DFT results

compound & symmetry & theory & calculated lowest direct bandgap including spin-orbit interaction [eV] \\
\hline
C12H10BiCl3N2 & No. 2 & r2SCAN+rVV10 & 2.53 \\
Ir2Rb3H9 & No. 194 & r2SCAN & 2.51 \\